We ran GGA-PBEsol on ZrO2 with the monoclinic P21/c structure and dual cation substitution by Ba (3.12%) and Ta (6.25%) (zero stress, one Zr29Ta2BaO64 special quasirandom structure (SQS)) (remark: not checked against measurements) and found that its calculated bandgap energy (counting any defect levels) is 3.2 eV.
We ran r²SCAN on Mg_i in amorphous AlN (total charge +2, EF halfway between the band edges, sample mean over cells with the metal at each cell's lowest-energy site) (remark: not checked against measurements; a learned potential made the glass; the glass settled further in some cells) and found that its E_sol (ref. bulk Mg) is 0.12 eV and its solution energy (atomic Mg reference) is -1.59 eV.